monoclinic Ag2HgSnSe3S in Cm by BEEF-vdW => mixing energy relative to Ag2HgSnS4 and Ag2HgSnSe4 in the I-42m structure 0.990 meV per atom